Calculated properties

| compound | case | method | remark | result |
|---|---|---|---|---|
| loss of a C atom from CC(O)CHCO* to the Ru(10-11) surface, leaving OCCHCO* + C* | - | r2SCAN+rVV10//rev-vdW-DF2 | the same calculation in rev-vdW-DF2 missed its lab check | E<sub>a</sub> from the adsorbed reactant 1.00 eV |
| loss of a C atom from CCC* to the Mo(111) surface, leaving C2* + C* | - | RPBE//rev-vdW-DF2 | - | E<sub>a</sub> from the adsorbed reactant 0.64 eV |
| SiOC(CH<sub>3</sub>)(CHC(CH<sub>3</sub>)(O))* → acac* + Si* on the Ir(111) surface | acac: acetylacetonate | RPBE//rev-vdW-DF2 | - | E<sub>a</sub> from the adsorbed reactant 0.58 eV |
| OH* → H* + O* on CH<sub>3</sub>C-precovered Rh(111) (6.0 CH<sub>3</sub>C/nm²) | supercell area of 1.01 nm² | r2SCAN+rVV10//rev-vdW-DF2 | the same calculation in rev-vdW-DF2 missed its lab check on clean surfaces' barriers; the slab's lower magnetic state isn't used | E<sub>a</sub> from the adsorbed reactant 1.00 eV; reverse reaction barrier with respect to separately adsorbed products 1.25 eV; E<sub>TS</sub>(covered) − E<sub>TS</sub>(clean), both relative to the gas phase 0.11 eV |
| reaction cyclo[CH(SiCl)CHCHCHCH]* → cyclo[CH(Si)CHCHCHCH]* + Cl* on Mo/Si-terminated tetragonal MoSi2(110) | - | optB88-vdW//rev-vdW-DF2 | the same calculation in rev-vdW-DF2 missed its lab check; the saddle is mainly another motion than the bond's breaking | E<sub>a</sub> from the adsorbed reactant 0.50 eV |
| the reaction C2H5* → CH3CH* + H* on Al/Rh-terminated RhAl(110) | - | rev-vdW-DF2 | this method missed its lab check | E<sub>a</sub> from the adsorbed reactant 0.55 eV |